First-principles data

| Crystal | Space group | Theory | Lowest zone-center optical phonon frequency (negative if imaginary) [cm-1] |
|---|---|---|---|
| CoFe₂Mn | I4/mmm | MACE-MPA-0 (machine-learned potential) | 124.1 |